crystal; space group; method; remark; result
Al5CuIr4; P4/mmm; DFT-r2SCAN; -; calculated bandgap 0.00 eV
MoHf2B2; P4/mbm; DFT-r2SCAN; -; "plasma energy 4.79 eV; v_F,rms 5.07 ×10⁵ m/s; ρλ 11.4 ×10⁻¹⁶ Ω m²; smallest intraband plasma frequency 4.08 eV; plasma frequency along the direction where it is highest 5.96 eV; product of resistivity and electron mean free path along the most favourable axis 7.28 ×10⁻¹⁶ Ω m²"
Ag2Pd9Fe; P4/mmm; DFT-r2SCAN; -; "bulk resistivity times mean free path along the axis where the product is largest 10.5 ×10⁻¹⁶ Ω m²; transport spin polarisation 49 %"
MgBiLiF6; P-31c; DFT-r2SCAN; -; "electron DOS effective mass 3.1 m₀; conduction-band effective DOS at 300 K 1.4e+20 per cm³; energy separation to the next conduction band 0.41 eV; effective mass of a hole (m*_h) 1.5 m₀; hole DOS mass m_dh 2.4 m₀; effective valence band density of states (300 K) 9.5e+19 per cm³"
Co4TiZr; F-43m; DFT-r2SCAN; -; "imaginary part of the interband dielectric function at 0.5 eV 81; imaginary part of the interband dielectric function at 0.75 eV 65; imaginary part of the interband dielectric function at 1 eV 63; imaginary part of the interband dielectric function at 1.25 eV 48; imaginary part of the interband dielectric function at 1.5 eV 33; imaginary part of the interband dielectric function at 2 eV 25"
ZnPSeS2; C2/m; r2SCAN+rVV10; -; "modulus of rigidity 18.2 GPa; Young's modulus (Y) 46.3 GPa; ν 0.27; ρ_calc 3.78 g/cc; bulk modulus 25.8 GPa; A_U 6.6"
CaMgPdGe2; I-4m2; DFT-r2SCAN; -; "elastic constant C11 125 GPa; elastic constant C12 41.8 GPa; elastic constant C13 52.9 GPa; elastic constant C33 162 GPa; elastic constant C44 50.4 GPa; elastic constant C66 36.5 GPa"
In2Ga3Bi; C2/m; DFT-r2SCAN; -; "imaginary part of the interband dielectric function at 0.5 eV 118; imaginary part of the interband dielectric function at 0.75 eV 89; imaginary part of the interband dielectric function at 1 eV 63; imaginary part of the interband dielectric function at 1.25 eV 55; imaginary part of the interband dielectric function at 1.5 eV 46; imaginary part of the interband dielectric function at 2 eV 31"
Au4PtPd3; I4/mmm; DFT-r2SCAN; -; "4d orbital population per Pd atom (occupied states) 9.4; DOS-weighted average of E − E_F over occupied Pd 4d states -2.08 eV; 5d orbital population per Pt atom (occupied states) 9.2; DOS-weighted average of E − E_F over occupied Pt 5d states -2.29 eV; 5d orbital population per Au atom (occupied states) 9.7; DOS-weighted average of E − E_F over occupied Au 5d states -4.05 eV"
MnTmCsCl6; P312; r2SCAN+U+rVV10; 4f levels left out; "energy above the convex hull 32 meV/atom; ρ_calc 3.20 g/cc; μ_net without 4f moments 5 μB per formula unit"
Cu2AuSn; Ama2; DFT-r2SCAN; -; D(E_F) 0.26 per eV per atom
C17H20F2N4O3S; P1; r2SCAN + spin-orbit coupling; -; "VB spin splitting 0.00 meV; conduction-band spin splitting 0.00 meV"
VHfSi2O7; C2; r2SCAN+U; -; mean V spin moment together with the spin it induces in its surroundings 3 μB
delta-Tm2S3; -; DFT-r2SCAN; -; "hole effective mass m_h* at 9° to the [10−1] axis 0.74 m₀; effective hole mass parallel to b 1.0 m₀; hole effective mass m_h* at 21° to the [101] axis 2.2 m₀"
K2LaPuO4; P2/m; r2SCAN+U; -; enthalpy of formation -2.86 eV atom⁻¹
ReBrCl6; C2/c; r2SCAN+rVV10; -; "average QTAIM atomic volume of Re 12.4 Å3; average QTAIM atomic volume of Br 30.2 Å3; average QTAIM atomic volume of Cl 28.2 Å3"
SrCsBrCl2; P4/mmm; r2SCAN + spin-orbit coupling; -; "VB spin splitting 0.00 meV; valence-band spin-splitting coefficient α 0.00 eV Å; conduction-band spin splitting 0.00 meV; conduction band spin splitting parameter α_c 0.00 eV Å"
Rh6Mg5Te; Cmmm; DFT-r2SCAN; -; N(E_F) with SOC 0.24 per eV per atom
PbTlSCl; P3m1; DFT-HSE06; -; "calculated E_g^dir 1.65 eV; calculated band gap including spin-orbit coupling 1.23 eV; calculated direct band gap with SOC 1.35 eV"
Ga3CoTi2; P6_3/mmc; DFT-r2SCAN; -; "modulus of the cobalt nuclear quadrupole coupling e²Qq/h 12.0 MHz; max. NQR freq. (Co) 2.57 MHz; gallium electric field gradient (V_zz) -6.81 ×10²¹ V/m²; EFG asymmetry (Ga) 0.17; modulus of the gallium nuclear quadrupole coupling e²Qq/h 28.2 MHz; max. NQR freq. (Ga) 14.2 MHz"
RuAgCaF6; P4_2nm; DFT-r2SCAN; -; "closest Ru–F contact distance 1.99 Å; closest Ca–F contact distance 2.25 Å; closest Ag–F contact distance 2.34 Å"
CuC5NH5Cl3; P-1; r2SCAN+rVV10; -; "elastic constant C24 -17.0 GPa; elastic constant C25 -8.7 GPa; elastic constant C26 15.6 GPa; elastic constant C34 -1.2 GPa; elastic constant C35 2.0 GPa; elastic constant C36 11.0 GPa"
K6O2IBr; P4/mmm; r2SCAN+rVV10 shifted to the HSE06 gap; -; "static index of refraction (electronic only) 1.69; high-frequency dielectric constant 2.85; refractive index at 589 nm 1.76; Δn(λ → ∞) 0.000; Δn(589 nm) 0.000; E_onset (direct absorption, α = 1/μm) 2.32 eV"
InRhBa3; C2/m; DFT-r2SCAN; -; "reflection dip wavelength λ_dip 600 nm; dip reflectance 44 %"